DFT results

Compound	Symmetry	Functional	Remark	net spin moment [μB per atom]
AlRu2Sc4Li	P4/mmm	DFT-r2SCAN	-	0.00
PbCuAc	P6_3/mmc	DFT-r2SCAN	-	0.00
anti-Ruddlesden–Popper Bi2Ca4O	-	r2SCAN+rVV10	-	0.00
AgBi2MgO6	R3	DFT-r2SCAN	the magnetic order is undecided	0.08
NbW	Imma	DFT-r2SCAN	-	0.00
Na2O2	Pa-3	r2SCAN+rVV10	-	0.00
Ag4IBr4Cl	Cm	DFT-r2SCAN	-	0.00
Ga2SrSiS6	P1	r2SCAN+rVV10	-	0.00